DFT results

Crystal; Space group; Case; Method; Remark; Result; measured
Y2Au3Zn4Al; P-4m2; Ag substituting for Zn (site 3 of 3), 1 in 16; HSE06; -; density of states within about 0.4 eV of the Fermi level 0.396 states/eV per atom; -
Cu4W; C2/m, no. 12; -; r²SCAN; -; "lattice constant c 10.58 Å; density 11.45 g/cm³; mean distance to the nearest neighbour 2.534 Å; mean distance from W to its 12 nearest neighbours 2.680 Å"; -
Pt3Rh; Pm-3m, no. 221; (111) facet, 6.7 Å thick film; WC; -; density of states within about 0.2 eV of the Fermi level 2.304 states/eV per atom; -
Al2SiS; I-42d, no. 122; point defect Sn_Al, 1/32 substitution; HSE06; -; "theoretical widest gap near the Fermi level 1.246 eV; theoretical gap between filled and empty levels 0.000 eV"; -
Al3Ga4P7; Imm2, no. 44; neutral point defect Va_Al (site 2 of 2), supercell size: 28 atoms, reference: pure elements; LDA; doubtful: it includes the strain energy of another functional's geometry; defect formation energy 5.12 eV; -
Ga4CuY5; P4/mmm, no. 123; (110) facet, 7.4 Å thick film; PBEsol; -; work function 3.60 eV; -
L12 trinickel silicide; -; (311) facet, 6.3 Å thick film; HSE06; -; theoretical band gap 0.00 eV; bulk Ni3Si (Pm-3m): band gap 0 eV (metallic, no gap)
BiSr2F2; I4/mmm, no. 139; neutral point defect Bi_i, supercell size: 25 atoms, reference: pure elements; r²SCAN; -; defect formation energy 2.52 eV; -